First-principles data

* MgCd2ZnSO3 (Pm), +1.6% uniaxial strain along [010]: GGA-PBEsol (remark: without LO-TO splitting) ω_max(Γ) 515 1/cm